| Crystal | Symmetry | System | Theory | Remark | Result |
|---|---|---|---|---|---|
| GeO6Si2 | C2 | +2% uniaxial strain parallel to [001] | GGA-PBE | - | atomic volume 13.8 A^3/atom |
| Ag2BaS2 | P-3m1 | - | GGA-PBE | - | harmonic mean of the directional hole effective masses 0.352 m_0 |
| NbSe4V | P-6m2 | - | rev-vdW-DF2 | - | unit cell dimension a 3.400 Å; c-axis length 12.30 Å; density 6.197 g cm⁻³; average nearest-neighbor distance ⟨d_NN⟩ 2.553 Å |
| defect pyrochlore CsO6W2 | - | - | LAK | - | calculated bandgap energy 0.00 eV |
| alpha-disodium disulfide | P-62m | +1% equibiaxial strain in (0001) | GLLB-SC | - | CBM effective mass 0.42 m_0 |
| dialuminum trisulfide | P-3m1 | - | PET-OMat-S+D3(BJ) (machine-learned potential) | - | modulus of rigidity (Hill average) 29.29 GPa; Hill Young's modulus E_H 73.63 GPa; elastic tensor component C11 164.3 GPa; elastic tensor component C12 47.30 GPa; elastic tensor component C13 12.19 GPa; elastic tensor component C33 56.46 GPa |
| CdSe2Sn | P4mm | - | rVV10 | - | mean Fermi velocity ⟨v_F⟩ 4.486 10⁵ m/s |
| magnesium germanium nitride | R3m | +0.8% equibiaxial strain in (0001) | GGA-PBEsol | - | (0001) out-of-plane strain -0.313 % |
| SnGe3 | P3m1 | +3% shear strain between [1-100] and [11-20] | GFN1-xTB (tight binding) | without LO-TO splitting | ω_max(Γ) 242 cm⁻¹ |
| C6Si5Sn | P3m1 | - | MACE-MPA-0 (machine-learned potential) | - | atomic volume 11.4 A^3/atom |
| FeMnNi | I4mm | +1.5% equibiaxial strain in (001) | GGA-PBEsol | - | unit cell dimension a 2.468 Å; c-axis length 10.18 Å; density 9.075 g cm⁻³; average nearest-neighbor distance ⟨d_NN⟩ 2.383 Å; shortest Ni–X distance (X in the first shell) 2.468 Å; first-shell Ni bond distance (max.) 2.485 Å |
| ordered WS0.5Se1.5 | P3m1 | -1.5% uniaxial strain parallel to [1-100] | vdW-DF-C09 | - | harmonic mean of the directional hole effective masses 0.811 m_0; E_strain 2.778 meV per atom; σ (uniaxial, tension positive) -3.058 GPa |